DFT results

r2SCAN+rVV10 gives wurtzite-structure AlN with 41.7% of its cation sites occupied by Sc ((0001) film at -3% biaxial strain, one quasi-random Al28Sc20N48 cell) (remark: this method missed its lab check) an optical dielectric constant normal to the c-axis of 5.12 and a high-frequency dielectric constant parallel to the c axis of 5.32. PBEsol predicts that columnar-ordered La-substituted wurtzite AlN (La on 16.7% of cation sites, filled columns parallel to the c axis) (stress-free, Al40La8N48 cell) (remark: the same calculation in r2SCAN+rVV10 missed its lab check) has an optical dielectric constant normal to the c-axis of 5.64 and a high-frequency dielectric constant parallel to the c axis of 5.56. PBEsol predicts that wurtzite AlN co-doped with Ca (16.7% of cation sites) and Hf (16.7% of cation sites) ((0001) film at 0% biaxial strain, one quasi-random Al32Ca8Hf8N48 cell) (remark: the same calculation in r2SCAN+rVV10 missed its lab check) has an optical dielectric constant normal to the c-axis of 5.42 and a high-frequency dielectric constant parallel to the c axis of 5.64. r2SCAN+rVV10 predicts that hexagonal wurtzite Al0.75Sc0.25N with a cation-site Si fraction of 8.33% and an anion-site C fraction of 8.33% (stress-free, one quasi-random Al32Sc12Si4C4N44 cell) (remark: this method missed its lab check) has an optical dielectric constant normal to the c-axis of 5.04 and a high-frequency dielectric constant parallel to the c axis of 5.28. HSE06 predicts that wurtzite GaN co-doped with Mg (25% of cation sites) and Ge (25% of cation sites) (stress-free, one quasi-random Ga24Mg12Ge12N48 cell) (remark: the same calculation in r2SCAN+rVV10 missed its lab check) has an optical dielectric constant normal to the c-axis of 4.92 and a high-frequency dielectric constant parallel to the c axis of 5.06. PBEsol gives wurtzite-phase Al0.67Sc0.33N in which 4.17% of the anions are replaced by carbon and 4.17% by oxygen (stress-free, one quasi-random Al32Sc16C2N44O2 cell) (remark: the same calculation in r2SCAN+rVV10 missed its lab check) an optical dielectric constant normal to the c-axis of 5.48 and a high-frequency dielectric constant parallel to the c axis of 5.93. r2SCAN+rVV10 predicts that wurtzite-structure AlN with 25% of its cation sites occupied by Nd (stress-free, one quasi-random Al36Nd12N48 cell) (remark: this method missed its lab check) has an optical dielectric constant normal to the c-axis of 5.44 and a high-frequency dielectric constant parallel to the c axis of 5.46. PBEsol predicts that P-doped wurtzite AlN (4.17% anion substitution) (stress-free, Al48P2N46 cell) (remark: the same calculation in r2SCAN+rVV10 missed its lab check) has an optical dielectric constant normal to the c-axis of 4.78 and a high-frequency dielectric constant parallel to the c axis of 5.09. HSE06 gives columnar-ordered In-substituted wurtzite AlN (In on 8.33% of cation sites, filled columns parallel to the c axis) (stress-free, Al44In4N48 cell) (remark: the same calculation in r2SCAN+rVV10 missed its lab check) an optical dielectric constant normal to the c-axis of 4.30 and a high-frequency dielectric constant parallel to the c axis of 4.48. PBEsol predicts that wurtzite GaN with Sc on 25% of the cation sites, with the dopants confined to every second basal plane (stress-free, Ga36Sc12N48 cell) (remark: the same calculation in r2SCAN+rVV10 missed its lab check) has an optical dielectric constant normal to the c-axis of 6.25 and a high-frequency dielectric constant parallel to the c axis of 6.29. LDA gives wurtzite-structure Ga0.75Sc0.25N with 12.5% of its cation sites occupied by Y (stress-free, one quasi-random Ga30Sc12Y6N48 cell) (remark: the same calculation in r2SCAN+rVV10 missed its lab check) an optical dielectric constant normal to the c-axis of 6.33 and a high-frequency dielectric constant parallel to the c axis of 6.53. r2SCAN gives wurtzite AlN co-doped with Mg (8.33% of cation sites) and Si (8.33% of cation sites) ((0001) film at +1% biaxial strain, one quasi-random Al40Mg4Si4N48 cell) (remark: the same calculation in r2SCAN+rVV10 missed its lab check) an optical dielectric constant normal to the c-axis of 4.23 and a high-frequency dielectric constant parallel to the c axis of 4.41.